{"formula": "MnCrRhCo", "sg": "P4/nmm", "case": "1 + 1 superlattice", "xc": "PET-OMat-S (machine-learned potential)", "average volume per atom [Å³ per atom]": 12.9}
{"formula": "WSiGe", "sg": "Cmmm", "case": "1 + 1 superlattice", "xc": "r2SCAN+D3(BJ)", "heat of formation [eV per atom]": -0.12}
{"formula": "GeBrI", "case": "nanosheet, bilayer, 180° twist, I on top of Br", "xc": "PBE", "remark": "doubtful", "electron affinity (EA) [eV]": 4.50}
{"formula": "CdHgS₂", "sg": "Pca2₁, no. 29", "case": "2/2 superlattice", "xc": "r2SCAN", "average distance from Hg to its 4 nearest neighbors [angstrom]": 2.571}
{"formula": "cadmium difluoride (CdF₂)", "case": "nanosheet, bilayer, 180° twist, F on top of F", "xc": "LDA", "adhesion energy between the two layers [J/m^2]": 0.078}
{"formula": "BiSbTe₃", "case": "nanosheet, bilayer, 180° twist, Te on top of Sb", "xc": "PBE+D3(BJ)", "electron affinity (EA) [eV]": 4.30}
{"formula": "MoSTe", "case": "nanosheet, parallel-stacked bilayer, Te on top of Mo", "xc": "r2SCAN+D3(BJ)", "remark": "doubtful", "work function φ [eV]": 5.99}
{"formula": "TaWGeSi₃", "sg": "Cm, no. 8", "xc": "MS2", "remark": "doubtful: it includes the strain energy of another functional's geometry", "heat of formation [eV per atom]": -0.22}
{"formula": "CuInI4", "sg": "P3m1", "xc": "LDA", "remark": "doubtful: it includes the strain energy of another functional's geometry", "heat of formation [eV per atom]": -0.56}
{"formula": "ScGaAlBP₄", "sg": "Pm, no. 6", "case": "1/1 superlattice", "xc": "r2SCAN", "electron effective mass [m0]": 0.44}
{"formula": "VMoSSeTe2", "sg": "P3m1", "case": "2 + 2 superlattice", "xc": "PBE+D3(BJ)", "D_calc [g/cm³]": 6.800, "mean nearest-neighbour distance [angstrom]": 2.527, "lattice constant a [angstrom]": 3.363, "unit-cell parameter c [angstrom]": 25.58, "average distance from Mo to its 6 nearest neighbors [angstrom]": 2.596, "average distance from V to its 6 nearest neighbors [angstrom]": 2.547}
{"formula": "cadmium dibromide (CdBr₂)", "case": "nanosheet, parallel-stacked bilayer with Br directly above non-interfacial Br", "xc": "rev-vdW-DF2", "electron affinity (EA) [eV]": 4.43}
{"formula": "In₂Al₂AsSb₃", "sg": "Pmm2, no. 25", "xc": "HSE06", "theoretical band gap [eV]": 0.69}
{"formula": "NbS2", "case": "sheet", "xc": "PBE+D3(BJ)", "heat of formation [eV per atom]": -1.06}
{"formula": "chalcopyrite zinc germanium diarsenide", "xc": "PBEsol", "D_calc [g/cm³]": 5.337, "mean nearest-neighbour distance [angstrom]": 2.439, "lattice constant a [angstrom]": 5.658, "unit-cell parameter c [angstrom]": 11.19, "average distance from As to its 4 nearest neighbors [angstrom]": 2.441, "experimental value": "density 5.32 g/cm³ (chalcopyrite), a = 5.672, c = 11.153 Å (chalcopyrite, 298 K)"}
{"formula": "MoSSe", "case": "sheet, two layers, turned 180°, S over Se", "xc": "GLLB-SC", "theoretical minimum direct band gap [eV]": 1.371}
{"formula": "TiSnO4", "sg": "P-421m", "case": "2 + 2 superlattice", "xc": "LDA", "average volume per atom [Å³ per atom]": 10.9}
{"formula": "MgCd₃Se₄", "sg": "P4̄3m, no. 215", "xc": "WC", "electron effective mass [m0]": 0.08}
{"formula": "AgCuPdSn", "sg": "Pmn21", "xc": "AM05", "average volume per atom [Å³ per atom]": 16.0}
{"formula": "Cd₄TeSSe₂", "sg": "P3m1, no. 156", "case": "2/2 superlattice", "xc": "Stillinger-Weber (force field)", "average volume per atom [Å³ per atom]": 28.4}
{"formula": "Al3Ga3P2As4", "sg": "P-4m2", "case": "1 + 1 superlattice", "xc": "r2SCAN+D3(BJ)", "theoretical band gap [eV]": 1.52}
{"formula": "ScTlSe₂", "sg": "R3̄m, no. 166", "xc": "PET-OMat-S (machine-learned potential)", "average volume per atom [Å³ per atom]": 26.6}
{"formula": "HfSe2", "case": "sheet, two layers, turned 180°, Se over Hf", "xc": "LDA", "theoretical band gap [eV]": 0.43}
{"formula": "NbMoSe₂S₂", "sg": "P6̄m2, no. 187", "case": "4/4 superlattice", "xc": "PBE+D3(BJ)", "heat of formation [eV per atom]": -0.90}